First-principles data

[DD-PBE0 on HSE06 geometries] wurtzite GaN, Be_{Ga}-Be_{Ga}, charge -1, spin 1/2, about Cs symmetry, nucleus: Ga with 4 N at 1.93 to 1.96 Å, 1.94 Å from the atom with the most spin, mean of 2 alike: ⁶⁹Ga quadrupole coupling constant = 11.0 MHz, net spin within the atom's Voronoi cell = -0.004 electrons